First-principles data

Crystal  System  Method  Remark  Surface segregation energy from a substitutional site in bulk W, solute at its most stable site on either fracture surface (negative if bound) [eV]
Mg at the Σ9 (114)[1-10] symmetric tilt grain boundary in bcc W  one solute atom per 0.85 nm²  r²SCAN  not checked against measurements  -2.75